CsCrV<sub>2</sub>O<sub>7</sub> (space group P2/c, #13), at 300 K
functional: r²SCAN+U
median phonon mean free path for heat conduction: 14 nm
median group velocity v<sub>g</sub> of the heat carriers: 2.2 km s⁻¹
median lifetime of heat-carrying phonons: 8.2 ps